Relaxed structures from a DFT study of P on C's site at the Si core of the 90° Shockley partial in SiC (F-43m)

They can include metastable forms and reference structures, such as a clean host or a free molecule. Learned potentials proposed many of the starting structures, and made any amorphous part.

The defect in the dipole's cell (C287PSi288, charge +1), relaxed in r2SCAN:
576
Lattice="15.0888 -15.1411 0.0158 16.9147 15.1411 -0.0209 0 0 12.3218" pbc="T T T"
C 15.708 -12.928 0.012
Si 17.454 -12.284 0.013
C 12.055 -10.418 0.011
C 17.394 -10.397 0.009
Si 13.836 -9.78 0.011
C 8.444 -7.89 0.016
C 13.823 -7.884 0.007
Si 15.608 -7.255 0.006
C 15.644 -5.363 0.005
C 20.926 -5.376 0.005
Si 22.699 -4.782 0.021
Si 6.596 -4.706 0.011
Si 17.433 -4.733 0.002
C 22.753 -2.898 0.023
C 27.844 -2.916 0.008
C 6.518 -2.809 0.007
Si 2.868 -2.198 0.012
C 2.616 -0.31 0.037
Si 0.807 0.321 0.008
Si 6.034 0.365 0.006
C 16.287 2.214 -0.006
C 27.269 2.156 0.006
Si 29.043 2.827 -0.005
C 18.157 4.734 -0.001
C 23.551 4.679 0.029
C 12.873 4.773 0.002
Si 25.353 5.323 0.004
Si 14.637 5.385 0
Si 19.953 5.353 0.004
C 9.34 7.25 -0.005
C 14.637 7.259 0.004
C 19.966 7.252 0.003
Si 11.105 7.859 0.017
Si 16.401 7.89 -0.001
Si 21.755 7.881 0.008
C 11.08 9.719 0.046
C 16.361 9.776 -0.004
C 21.728 9.785 -0.002
Si 12.826 10.358 0.005
Si 18.124 10.408 -0.007
C 18.027 12.297 -0.013
Si 14.468 12.908 -0.016
Si 10.965 0.517 0.093
Si 23.547 2.753 0.065
Si 24.523 -2.322 0.17
C 25.057 -0.5 0.606
Si 8.806 0.612 0.895
C 26.59 -0.493 1.317
C 9.389 -2.779 1.442
C 8.46 2.358 1.433
C 13.053 -12.937 1.548
C 14.738 -10.407 1.55
C 20.031 -10.363 1.529
Si 16.505 -9.771 1.548
C 11.131 -7.893 1.547
C 16.491 -7.884 1.546
C 21.774 -7.874 1.536
Si 12.93 -7.258 1.548
Si 23.545 -7.286 1.548
Si 18.26 -7.248 1.543
C 12.965 -5.353 1.547
C 18.291 -5.367 1.542
C 7.543 -5.318 1.548
Si 9.369 -4.705 1.496
Si 14.773 -4.731 1.545
Si 20.066 -4.75 1.544
C 20.15 -2.867 1.538
C 14.88 -2.836 1.545
Si 11.341 -2.157 1.527
Si 16.702 -2.203 1.537
C 22.174 -0.381 1.489
C 16.946 -0.317 1.523
Si 13.542 0.338 1.539
Si 18.771 0.312 1.496
Si 30.171 0.311 1.513
C 3.262 2.227 1.535
C 13.661 2.229 1.536
C 18.966 2.2 1.527
Si 20.8 2.802 1.533
Si 4.978 2.91 1.514
Si 15.441 2.857 1.537
Si 10.22 2.972 1.511
C 15.501 4.742 1.54
C 20.848 4.706 1.543
C 26.245 4.662 1.54
C 10.226 4.81 1.534
Si 6.693 5.415 1.504
Si 11.998 5.394 1.541
Si 17.28 5.37 1.539
C 17.29 7.26 1.54
Si 13.75 7.879 1.546
Si 19.069 7.887 1.54
C 13.713 9.753 1.548
C 19.036 9.784 1.537
Si 15.461 10.397 1.536
Si 20.812 10.42 1.535
C 15.369 12.281 1.525
Si 17.105 12.929 1.525
C 16.885 14.82 1.521
Si 14.813 -12.296 1.552
Si 11.132 -9.811 1.553
Si 7.543 -7.251 1.558
C 23.541 -5.441 1.557
Si 25.291 -4.834 1.624
C 3.817 -2.82 1.557
Si 21.925 -2.27 1.553
Si 26.964 -2.328 1.555
Si 5.596 -2.163 1.565
C 5.359 -0.266 1.624
C 11.788 -0.286 1.555
Si 3.479 0.342 1.569
Si 26.27 2.723 1.553
Si 22.655 5.32 1.568
C 22.664 7.243 1.55
C 11.991 7.251 1.555
C 25.262 -2.993 1.715
C 24.386 2.105 1.657
Si 23.922 0.231 1.869
P 9.03 -0.302 2.866
Si 8.483 -2.383 3.049
C 29.276 -0.337 3.012
Si 21.345 0.269 3.018
Si 27.401 0.263 2.964
Si 7.576 2.96 3.006
C 7.581 4.809 3.036
C 15.715 -12.928 3.09
Si 17.462 -12.287 3.094
C 12.051 -10.425 3.09
C 17.395 -10.403 3.087
Si 13.834 -9.784 3.088
Si 19.147 -9.757 3.08
C 8.442 -7.894 3.098
C 13.823 -7.888 3.086
C 19.131 -7.886 3.082
Si 15.607 -7.257 3.085
Si 20.893 -7.268 3.079
Si 10.237 -7.247 3.086
C 15.645 -5.366 3.083
C 20.902 -5.412 3.083
C 10.254 -5.315 3.074
Si 22.668 -4.842 3.091
Si 6.619 -4.704 3.098
Si 12.08 -4.712 3.086
Si 17.432 -4.734 3.082
C 22.676 -3.017 3.088
C 27.847 -2.902 3.102
C 6.588 -2.752 3.102
C 12.162 -2.805 3.092
C 17.536 -2.846 3.078
Si 2.859 -2.203 3.091
Si 14.032 -2.19 3.088
Si 19.328 -2.221 3.076
C 2.622 -0.311 3.089
C 14.308 -0.305 3.105
C 19.551 -0.334 3.055
Si 0.818 0.322 3.072
Si 16.121 0.327 3.082
Si 11.071 0.425 3.096
C 16.293 2.214 3.076
C 21.662 2.156 3.096
C 27.244 2.161 3.066
C 11.04 2.281 3.061
C 5.824 2.354 3.065
Si 18.095 2.841 3.072
Si 29.032 2.816 3.062
Si 12.823 2.884 3.075
C 18.16 4.733 3.078
C 23.547 4.676 3.13
C 12.857 4.752 3.082
Si 25.353 5.318 3.088
Si 9.345 5.411 3.071
Si 14.629 5.373 3.081
Si 19.957 5.351 3.083
C 9.338 7.259 3.081
C 14.631 7.25 3.084
C 19.971 7.255 3.081
Si 11.108 7.854 3.101
Si 16.398 7.885 3.081
Si 21.762 7.883 3.087
C 11.09 9.703 3.129
C 16.358 9.771 3.077
C 21.741 9.8 3.078
Si 12.826 10.361 3.094
Si 18.12 10.404 3.075
C 18.021 12.293 3.066
Si 14.463 12.917 3.057
Si 5.994 0.509 3.239
Si 23.535 2.753 3.186
Si 24.357 -2.346 3.267
C 23.846 -0.513 3.731
C 22.308 -0.501 4.404
C 26.734 -0.381 4.548
Si 7.997 0.623 4.462
C 13.038 -12.94 4.623
Si 14.806 -12.302 4.628
C 14.734 -10.411 4.629
C 20.03 -10.361 4.629
Si 11.15 -9.788 4.631
Si 16.502 -9.774 4.627
C 11.141 -7.88 4.625
C 16.488 -7.887 4.625
C 21.777 -7.875 4.619
Si 7.541 -7.254 4.642
Si 12.935 -7.253 4.625
Si 18.257 -7.253 4.621
Si 23.546 -7.276 4.636
C 12.97 -5.353 4.621
C 18.286 -5.374 4.622
C 23.543 -5.425 4.643
C 7.542 -5.324 4.639
Si 20.06 -4.763 4.621
Si 9.365 -4.709 4.644
Si 14.776 -4.731 4.623
C 20.136 -2.891 4.619
C 3.793 -2.844 4.629
C 9.386 -2.782 4.647
C 14.886 -2.84 4.621
Si 21.907 -2.327 4.61
Si 26.958 -2.271 4.632
Si 5.551 -2.17 4.646
Si 11.301 -2.159 4.646
Si 16.703 -2.203 4.619
C 16.946 -0.318 4.619
Si 18.75 0.316 4.601
Si 30.149 0.308 4.571
C 3.255 2.225 4.623
C 13.649 2.227 4.621
C 18.954 2.205 4.616
C 8.432 2.389 4.576
Si 20.78 2.817 4.621
Si 26.34 2.802 4.638
Si 4.974 2.915 4.622
Si 10.205 2.925 4.611
Si 15.437 2.852 4.617
C 15.497 4.738 4.62
C 20.84 4.716 4.628
C 26.28 4.706 4.623
C 10.219 4.782 4.608
Si 6.696 5.41 4.592
Si 11.989 5.383 4.626
Si 17.279 5.365 4.619
C 11.988 7.243 4.638
C 22.661 7.248 4.633
C 17.288 7.254 4.62
Si 13.749 7.872 4.627
Si 19.066 7.88 4.621
C 13.715 9.744 4.627
C 19.029 9.774 4.616
Si 15.46 10.397 4.616
Si 20.803 10.407 4.619
C 15.366 12.286 4.603
Si 17.105 12.93 4.604
C 16.885 14.822 4.584
Si 25.3 -4.823 4.683
C 25.277 -2.973 4.739
C 5.15 -0.301 4.694
C 11.625 -0.268 4.706
Si 3.405 0.329 4.651
Si 13.481 0.344 4.659
C 24.559 2.139 4.742
Si 22.648 5.331 4.651
Si 24.989 0.258 4.954
Si 21.519 0.259 6.047
Si 8.304 -2.154 6.118
C 7.78 -0.29 6.055
C 19.64 -0.337 6.101
C 29.359 -0.34 6.127
Si 27.566 0.262 6.082
C 21.694 2.157 6.138
C 5.871 2.258 6.149
Si 7.575 2.975 6.129
C 7.572 4.816 6.137
Si 9.344 5.401 6.15
C 18.022 12.295 6.149
Si 14.468 12.907 6.144
C 15.706 -12.928 6.171
Si 17.453 -12.284 6.173
C 12.055 -10.418 6.172
C 17.394 -10.398 6.167
Si 13.836 -9.781 6.171
Si 19.144 -9.738 6.161
C 8.444 -7.891 6.182
C 13.823 -7.884 6.167
C 19.136 -7.867 6.162
Si 10.244 -7.257 6.171
Si 15.608 -7.255 6.166
Si 20.904 -7.248 6.16
C 15.644 -5.363 6.165
C 20.926 -5.377 6.165
C 10.275 -5.347 6.163
Si 22.699 -4.782 6.182
Si 6.593 -4.709 6.178
Si 12.091 -4.722 6.164
Si 17.433 -4.733 6.162
C 22.753 -2.898 6.184
C 27.843 -2.916 6.169
C 6.513 -2.813 6.175
C 12.191 -2.825 6.158
C 17.54 -2.844 6.159
Si 2.861 -2.201 6.178
Si 14.039 -2.199 6.162
Si 19.34 -2.219 6.151
C 2.603 -0.312 6.196
C 14.315 -0.315 6.17
Si 0.8 0.32 6.167
Si 16.112 0.325 6.154
Si 6.002 0.357 6.212
C 16.286 2.213 6.159
C 27.269 2.156 6.167
C 11.077 2.352 6.154
Si 18.088 2.844 6.155
Si 23.547 2.753 6.227
Si 29.043 2.826 6.156
Si 12.833 2.905 6.161
C 18.156 4.733 6.161
C 23.551 4.678 6.191
C 12.869 4.768 6.165
Si 25.353 5.322 6.168
Si 14.633 5.381 6.163
Si 19.952 5.352 6.166
C 19.965 7.25 6.164
C 9.339 7.25 6.157
C 14.636 7.257 6.166
Si 11.104 7.859 6.18
Si 16.4 7.888 6.161
Si 21.754 7.879 6.17
C 11.08 9.719 6.208
C 16.359 9.774 6.158
C 21.726 9.782 6.16
Si 12.826 10.358 6.166
Si 18.121 10.405 6.156
Si 24.523 -2.322 6.331
Si 10.92 0.507 6.295
C 25.058 -0.5 6.767
Si 8.818 0.516 7.352
C 26.59 -0.493 7.478
C 9.409 -2.737 7.615
C 22.175 -0.381 7.649
C 8.451 2.331 7.633
C 13.051 -12.937 7.708
Si 14.811 -12.296 7.712
C 14.738 -10.407 7.71
C 20.026 -10.361 7.691
Si 11.133 -9.811 7.715
Si 16.504 -9.771 7.708
C 11.133 -7.894 7.712
C 16.491 -7.884 7.705
C 21.772 -7.87 7.7
Si 12.931 -7.258 7.709
Si 23.544 -7.285 7.71
Si 7.545 -7.239 7.723
Si 18.26 -7.248 7.703
C 12.967 -5.354 7.708
C 18.291 -5.367 7.702
C 23.541 -5.44 7.719
C 7.549 -5.302 7.712
Si 9.367 -4.671 7.675
Si 14.774 -4.732 7.706
Si 20.066 -4.749 7.704
C 20.15 -2.866 7.699
C 3.814 -2.819 7.721
C 14.881 -2.838 7.706
Si 21.925 -2.27 7.713
Si 26.964 -2.328 7.716
Si 11.34 -2.151 7.686
Si 16.702 -2.204 7.698
Si 5.593 -2.149 7.738
C 11.762 -0.296 7.743
C 16.949 -0.318 7.686
Si 3.451 0.342 7.732
Si 13.512 0.331 7.717
Si 18.772 0.312 7.658
Si 30.169 0.31 7.673
C 3.253 2.229 7.696
C 13.653 2.222 7.699
C 18.967 2.2 7.688
Si 26.27 2.723 7.714
Si 20.801 2.804 7.694
Si 4.97 2.913 7.68
Si 15.434 2.853 7.7
Si 10.205 2.958 7.687
C 15.498 4.738 7.702
C 20.849 4.709 7.704
C 26.246 4.662 7.702
C 10.221 4.803 7.698
Si 22.656 5.325 7.73
Si 6.689 5.42 7.673
Si 11.992 5.387 7.704
Si 17.278 5.369 7.701
C 11.988 7.247 7.716
C 22.668 7.249 7.712
C 17.29 7.259 7.702
Si 13.748 7.876 7.707
Si 19.07 7.888 7.702
C 13.711 9.751 7.71
C 19.037 9.784 7.698
Si 15.459 10.395 7.698
Si 20.814 10.425 7.699
C 15.366 12.28 7.686
Si 17.102 12.929 7.687
C 16.881 14.82 7.682
Si 25.29 -4.834 7.786
C 5.292 -0.263 7.789
C 24.387 2.106 7.818
C 25.262 -2.993 7.876
Si 23.923 0.232 8.03
C 9.11 -0.276 9.052
Si 27.401 0.263 9.125
C 17.392 -10.401 9.248
Si 13.834 -9.785 9.249
Si 19.144 -9.754 9.242
C 13.825 -7.889 9.248
C 19.129 -7.884 9.243
Si 15.608 -7.257 9.246
Si 20.891 -7.263 9.24
Si 10.238 -7.239 9.246
C 15.646 -5.367 9.244
C 20.901 -5.409 9.245
C 10.258 -5.307 9.233
Si 12.083 -4.707 9.247
Si 17.433 -4.734 9.243
C 22.676 -3.016 9.249
C 17.537 -2.847 9.239
Si 14.03 -2.191 9.248
Si 19.329 -2.221 9.236
Si 8.602 -2.105 9.185
C 19.554 -0.334 9.216
C 29.276 -0.337 9.174
Si 0.81 0.322 9.236
Si 16.119 0.325 9.241
Si 21.347 0.27 9.179
Si 10.881 0.352 9.247
C 11.021 2.242 9.218
C 16.293 2.213 9.236
C 27.244 2.161 9.227
C 5.815 2.362 9.227
Si 18.095 2.842 9.232
Si 29.033 2.815 9.223
Si 12.798 2.86 9.234
Si 7.57 2.963 9.175
C 12.848 4.738 9.242
C 18.163 4.736 9.238
C 7.576 4.813 9.203
Si 25.354 5.323 9.249
Si 9.341 5.409 9.232
Si 14.622 5.366 9.241
Si 19.96 5.357 9.243
C 14.629 7.246 9.245
C 9.337 7.259 9.242
C 19.978 7.264 9.242
Si 16.396 7.883 9.242
Si 21.771 7.902 9.247
C 16.357 9.769 9.238
C 21.761 9.828 9.239
Si 18.12 10.404 9.236
C 18.019 12.293 9.228
Si 14.462 12.916 9.218
C 15.71 -12.927 9.252
Si 17.457 -12.284 9.255
C 12.053 -10.427 9.251
C 8.444 -7.887 9.259
Si 22.668 -4.84 9.252
Si 6.65 -4.641 9.257
C 27.846 -2.902 9.264
C 12.166 -2.806 9.253
C 6.643 -2.666 9.256
Si 2.856 -2.2 9.253
C 2.606 -0.309 9.255
C 14.31 -0.308 9.264
C 21.663 2.157 9.257
Si 23.536 2.755 9.347
C 23.548 4.68 9.29
Si 11.107 7.852 9.262
C 11.089 9.702 9.29
Si 12.825 10.36 9.255
Si 24.357 -2.346 9.428
Si 5.986 0.509 9.364
C 23.846 -0.513 9.892
Si 8.082 0.517 10.35
C 22.308 -0.501 10.565
C 26.734 -0.381 10.71
Si 30.149 0.308 10.734
C 8.436 2.323 10.705
Si 10.197 2.912 10.749
Si 6.691 5.418 10.749
C 13.037 -12.941 10.785
Si 14.805 -12.302 10.791
C 14.734 -10.411 10.791
C 20.026 -10.357 10.79
Si 11.151 -9.788 10.79
Si 16.501 -9.774 10.789
C 11.143 -7.881 10.783
C 16.488 -7.887 10.787
C 21.774 -7.868 10.779
Si 12.937 -7.252 10.786
Si 18.257 -7.252 10.783
Si 23.545 -7.275 10.796
Si 7.544 -7.239 10.799
C 12.972 -5.353 10.782
C 18.286 -5.374 10.784
C 23.543 -5.424 10.804
C 7.55 -5.303 10.796
Si 20.059 -4.762 10.783
Si 25.3 -4.823 10.844
Si 9.366 -4.672 10.783
Si 14.777 -4.731 10.783
C 20.136 -2.89 10.781
C 3.803 -2.833 10.786
C 14.887 -2.841 10.782
C 9.406 -2.737 10.781
Si 21.908 -2.326 10.772
Si 26.958 -2.271 10.793
Si 11.302 -2.156 10.807
Si 16.703 -2.203 10.779
Si 5.566 -2.144 10.789
C 5.15 -0.278 10.838
C 11.605 -0.27 10.838
C 16.951 -0.318 10.776
Si 3.405 0.337 10.807
Si 13.463 0.343 10.796
Si 18.753 0.316 10.761
C 3.249 2.23 10.784
C 13.647 2.225 10.776
C 18.955 2.206 10.776
Si 20.781 2.819 10.781
Si 26.341 2.803 10.799
Si 4.969 2.917 10.779
Si 15.435 2.851 10.774
C 15.497 4.737 10.78
C 20.843 4.72 10.788
C 26.281 4.707 10.783
C 10.215 4.773 10.767
Si 22.65 5.337 10.81
Si 11.986 5.377 10.784
Si 17.279 5.367 10.779
C 11.986 7.24 10.797
C 17.29 7.256 10.78
C 22.665 7.257 10.792
Si 13.748 7.871 10.787
Si 19.07 7.885 10.781
C 13.714 9.743 10.788
C 19.035 9.779 10.776
Si 15.46 10.397 10.777
Si 20.811 10.419 10.776
C 15.366 12.286 10.764
Si 17.105 12.931 10.765
C 16.884 14.823 10.75
C 25.277 -2.973 10.9
C 24.559 2.14 10.902
Si 24.989 0.258 11.115
C 7.791 -0.298 12.027
Si 8.308 -2.151 12.241
Si 21.519 0.26 12.208
Si 27.566 0.262 12.244
Si 7.574 2.972 12.241
Si 19.144 -9.738 12.323
C 19.135 -7.866 12.324
Si 10.244 -7.256 12.322
Si 20.903 -7.247 12.321
C 10.276 -5.346 12.305
Si 12.092 -4.722 12.322
C 12.192 -2.823 12.322
C 17.54 -2.844 12.321
Si 14.041 -2.197 12.321
Si 19.34 -2.218 12.313
C 14.318 -0.313 12.312
C 19.64 -0.337 12.262
C 29.359 -0.34 12.289
Si 16.114 0.326 12.306
C 21.694 2.157 12.298
C 5.873 2.263 12.303
C 11.09 2.361 12.304
Si 18.089 2.845 12.314
Si 12.844 2.913 12.314
C 7.574 4.814 12.28
Si 9.345 5.4 12.303
